Computed values

zinc-blende GaAs (space group F-43m), P on Ga's site, charge +2 by PBEsol → interatomic separation r(P-As) for the 4 As atoms closest to P 2.39 Å, force constant k of the P–As stretch (4 nearest As atoms) 4.7 eV/Å²